{"compound": "CdSiPBi", "space_group": "I212121", "system": "+1.2% uniaxial strain along [010]", "method": "CAM-B3LYP", "calculated Eg [eV]": 2.60}
{"compound": "CsRbTe", "space_group": "P4/nmm", "system": "-3% biaxial strain in the (001) plane", "method": "r²SCAN+D3(BJ)", "calculated Eg [eV]": 2.28}
{"compound": "orthorhombic BaMg₂O₃", "space_group": "No. 71", "method": "WC", "calculated Eg [eV]": 3.15}
{"compound": "tetragonal ordered Sc₀.₅Al₀.₅N", "space_group": "No. 141", "system": "(001) biaxial strain, ε = +1.5%", "method": "PBE0", "calculated Eg [eV]": 2.82}